Simulation summary

Calculations on the gas-phase ion-pair formation e⁻ + HfI4 → HfI3⁺ + I⁻ + e⁻ with CCSD(T)//ωB97X-D3(BJ) (remark: not checked against measurements) yield a thermochemical threshold E_th(0 K) of 7.99 eV. With HSE, we obtain for an N dangling bond (backed by three Ga) near the interface of Si3N4 on the polar faces of GaN (1.0 Å into the GaN from interface 2, the N face, (000-1), of GaN against Si3N4) (remark: one site in one model; shallow levels aren't counted; the defect moves or rebonds away from this site) an equilibrium trap charge state with the Fermi level at E_v of GaN of 1 e and a most stable defect charge when the Fermi energy is at the bottom of the GaN conduction band of -1 e. Calculations on LaAg2In in Fm-3m (r2SCAN structure) with r2SCAN + Boltzmann transport with a constant mean free path (remark: not checked against measurements; the lattice has imaginary phonons at 295 K in one or more functionals) yield a transverse orbital magnetoresistance Δρ/ρ at Bλ = 100 T nm (averaged over three axes) of 1.7 %, a transverse orbital magnetoresistance Δρ/ρ at Bλ = 1000 T nm (averaged over three axes) of 66 %, an orbital LMR at B × MFP = 100 T nm (mean of three axes) of 0.59 % and an orbital LMR at B × MFP = 1000 T nm (mean of three axes) of 13 %. Calculations on the gas-phase electron-impact dissociative ionization e + CH₂CHO → HCO⁺ + CH₂ + 2e (parent molecule: vinoxy radical) with PBE0-D3(BJ)//ωB97X-D3(BJ) (remark: not checked against measurements) yield a thermochemical threshold E_th(0 K) of 12.70 eV. Calculations on Te at the Σ9 (221)[1-10] symmetric tilt grain boundary in fcc Ag (one solute atom per 0.76 nm²) with RPBE (remark: only its sign in r2SCAN was checked against measurements) yield a change in Griffith work of interfacial separation per solute atom (Rice-Wang, negative if embrittling), solute at the energetically preferred site on either fracture surface of -0.99 eV. With DD-r2SCAN, we obtain for a vacancy on the Zr sublattice (V_Zr) in ordered Hf₀.₅Zr₀.₅O₂ in Pc (spin-polarized, total moment 0 μB at charge state -2 and 1 μB at charge state -3, not the lowest-energy structure but a metastable one at charge state -2) (remark: a lower electronic state was found; one charge is never the lowest (negative U); the host also self-traps holes; such barriers missed their lab check, and real ones can be far lower) a height of the crossing point above the initial-state minimum in the configuration coordinate diagram, hole capture at q = -3 of 0.13 eV. Calculations on wurtzite GaN with 33.3% In on the cation sublattice (Ga₃₂In₁₆N₄₈ SQS (one configuration), (0001) film strained biaxially by +1%, homogeneous +P to -P or reverse switching through the layered hexagonal structure) with GGA-PBEsol (remark: the same calculation in r2SCAN+rVV10 missed its lab check; real films switch at far lower fields) yield an intrinsic coercive field from the maximum slope of the switching path, forward of 35.8 MV/cm and an intrinsic E_c from the steepest slope of the path (backward) of 36.5 MV/cm. Calculations on monoclinic P21/c Hf₀.₅Zr₀.₅O₂ doped with 6.25% Ti on the cation sites (on a (111) polar-phase template at -1% epitaxial strain, in its own energetically favored orientation, one Hf₁₅Zr₁₅Ti₂O₆₄ quasirandom configuration) with r2SCAN+rVV10 (remark: the monoclinic phase is strongly distorted) yield a V per cation of 34.60 Å³ and an in-plane film stress, averaged over the two in-plane directions (tensile > 0) of -0.2 GPa. With rev-vdW-DF2//r2SCAN+rVV10, we obtain for the reaction C3H7Cl2OSi* + H* → C3H8Cl2OSi at a full inhibitor layer of trichloro(propyl)silane (bound by Si(nPr)Cl3 + H* → SiC3H7Cl2* + HCl; 2.5 per nm²) on amorphous HfO2 with 6.7 OH per nm² (1.19 nm² cell) (remark: r2SCAN+rVV10 missed its lab check on layers' densities and losses; one patch of a glass that a learned potential made) a ΔE‡ of 1.08 eV, an energy of reaction to the adsorbed products of 1.03 eV, a ΔE_rxn to the separated products of 2.35 eV and an energy required to desorb the gaseous product of 1.32 eV. With CCSD(T)//ωB97X-D3(BJ), we obtain for the gas-phase reaction e + (SiF₃)₂O → SiF₃OSiF₂ + F⁺ + 2e (parent molecule: hexafluorodisiloxane) (remark: not checked against measurements) a thermochemical threshold E_th(0 K) of 24.42 eV. Calculations on an O atom (bonded to 3 Ga at 1.84 to 1.94 Å) in Ga₂O₃ (amorphous) (pristine, quenched model 2) with r2SCAN with semicore states (remark: such values missed their lab check; a learned potential made the glass) yield a ¹⁷O C_Q of 5.35 MHz. With scalar-relativistic MP2, we obtain for the F–Se pair (neutral atoms, isolated) (lowest-lying state found, measured from the free-atom dissociation limit) (remark: not checked against measurements) a pair potential V(r) at r = 1 Å of 38.63 eV, a pair potential V(r) at r = 1.1 Å of 19.98 eV, a pair potential V(r) at r = 1.2 Å of 9.202 eV, a pair potential V(r) at r = 1.3 Å of 3.027 eV, a pair potential V(r) at r = 1.4 Å of -0.444 eV and a pair potential V(r) at r = 1.5 Å of -2.309 eV. With PBEsol ΔSCF on r2SCAN+rVV10 geometries, we obtain for an N atom (in C6H18N3Zr; bonded to 2 C and Zr; accepting an H bond from N; one of 3 alike) of the adsorbed product of the step N-H* + Zr(NMe2)4 → N-Zr(NMe2)3* + HNMe2 on β-Si₃N₄(0001) surface with 6.0 NH₂ and 6.0 NH groups per nm² (coverage = 0.67/nm2) (remark: not checked against measurements; the product may have lower forms) a change in N 1s binding energy from that of N bonded to 2 C and Zr in tetrakis(dimethylamino)zirconium vapour of -1.62 eV. Calculations on HCHO(a) → CH₂(a) + O(a) on the Mo(110) facet with optB88-vdW//rev-vdW-DF2 (remark: the same calculation in rev-vdW-DF2 missed its lab check) yield an activation energy (E_a) relative to the adsorbed reactant state of 0.39 eV and an E_TS relative to the gas-phase reactant of -1.94 eV. With RPBE ΔSCF on r2SCAN+rVV10 geometries, we obtain for a Cl atom (in Cl3Hf; bonded to Hf, and to Ti of the surface; one of 3 alike) of the adsorbed product of the step HfCl4 → HfCl3* + Cl* on TiN(100) (clean surface) (coverage = 0.86/nm2) (remark: not checked against measurements; the program warned about the relaxation's electronic state; the product may have lower forms) a Cl 2p3/2 binding energy shift relative to Cl bonded to Hf in gas-phase HfCl₄ (work function of the adsorbate-free surface added) of -3.56 eV. Calculations on the third intermediate in the aqueous cleavage of the Si-N bond of Si(NH2)3-NHSi(NH2)3 (a cluster model of silicon nitride) by HF with H3O⁺ (3 further explicit waters, etchant at 1 mol/L, its parts already together, associative path; at this point: adduct) with B3LYP-D4/C-PCM yield a silicon–nitrogen separation along the bond to the leaving group of 1.792 angstrom.